Crystal & Case & Functional & Remark & Size of the quadrupole coupling C_Q of ¹¹⁵In (mean over 7 sites where that is In) [MHz] & Size of the quadrupole coupling C_Q of ¹¹⁵In (lowest of 7 sites where that is In) [MHz] & Size of the quadrupole coupling C_Q of ¹¹⁵In (highest of 7 sites where that is In) [MHz] & Scatter (1σ) of the size of the quadrupole coupling C_Q of ¹¹⁵In (over 7 sites where that is In) [MHz] & Size of the quadrupole coupling C_Q of ¹¹⁵In (mean over the 3 sites where it's bonded to 4 O and 1 H) [MHz] & Size of the quadrupole coupling C_Q of ¹¹⁵In (mean over the 3 sites where it's bonded to 5 O and 1 H) [MHz] \\
\hline
amorphous In-Ga-Zn oxide (In:Ga:Zn = 2:1:2) & nearest metal to an H on metal at interstitial H (charge -1) & LAK on r²SCAN geometries & such values missed their lab check, which had only other elements; a learned potential made the glass; some sites aren't minima in HSE06; some sites include a lasting rearrangement of the glass; most sites probably have a lower form & 212 & 118 & 334 & 73 & 224 & 219 \\